Calculations on AgLaMg3 in No. 62 with r2SCAN meta-GGA yield a lanthanum electric field gradient (Vzz) of -7.30 ×10²¹ V/m², a La-site field-gradient asymmetry parameter of 0.96, a La NQCC (absolute value) of 36.4 MHz and a max. NQR freq. (La) of 7.02 MHz. With r2SCAN meta-GGA, we obtain for AgIn3Sr4 in No. 123 a bulk resistivity times mean free path along the axis where the product is largest of 22.5 ×10⁻¹⁶ Ω m².